Simulation summary

DFT-PBEsol gives antisite disorder in Al2La (Fd-3m) (long-range order parameter 0.01, where 1 is ordered and 0 random) (remark: the lattice partly rebuilt itself on relaxing; a cell changed shape, which a film might not allow; not fully relaxed) a shortest distance from La to the nearest La of 2.98 Å, a shortest distance from La to the nearest Al of 2.91 Å and a shortest distance from Al to the nearest Al of 2.51 Å.